Simulation summary

compound, symmetry, system, observed, theory, remark, ΔH_f [eV/atom]
CaBi₃, "Pm3̄m, cubic", -, -, DFT (PBEsol), -, -0.43
Mo₃B, "Cmcm, orthorhombic", -, -, DFT (PBEsol), -, -0.21
Mn₂CoNi, "P4/mmm, tetragonal", -, -, DFT (PBE), doubtful: it includes the strain energy of another functional's geometry, -0.10
SrMgF₄, "P4/mmm, tetragonal", -, -, r2SCAN+D3(BJ), doubtful: it includes the strain energy of another functional's geometry, -3.86
ordered In₁.₅Ga₀.₅O₃, "R32, rhombohedral", "R32-type order, 38% pairs of dissimilar atoms", -, PBEsol+D3(BJ), doubtful: it includes the strain energy of another functional's geometry, -1.73
ZrGeSiO₆, "P2, monoclinic", -, -, DFT (PBEsol), -, -2.58
InNbCGe, "R3m, rhombohedral", -, -, DFT (PBE), -, 0.35
NbZr3Se8, Pmm2, -, -, PBE+D3(BJ), -, -1.08
Sr₂ScTaO₆, "C2/c, monoclinic", -, -, MACE-MPA-0 (machine-learned potential), -, -3.37
ReSeTe, "P6̄m2, hexagonal", -, -, DFT (PBE), doubtful: it includes the strain energy of another functional's geometry, 0.13
4H-ZnS, -, -, "ZnS (sphalerite, F-43m): formation enthalpy = -1.051 eV/atom (298 K)", PBEsol+SOC, doubtful: it includes the strain energy of another functional's geometry, -0.81
MgHgNF, "P3m1, trigonal", -, -, DFT (PBEsol), -, -0.79
ordered AlP₀.₂As₀.₈, "R3m, rhombohedral", -, -, r2SCAN meta-GGA, -, -0.65
TiGe₂, "Cmcm, orthorhombic", -, -, r2SCAN meta-GGA, -, -0.41
HgSn₄S₅, "I4/mmm, tetragonal", -, -, DFT (PBEsol), -, -0.38
ordered Sn₀.₅Si₀.₅C, "P3m1, trigonal", "P3m1-type order, 12% pairs of dissimilar atoms", -, PBE+D3, doubtful: it includes the strain energy of another functional's geometry, 0.41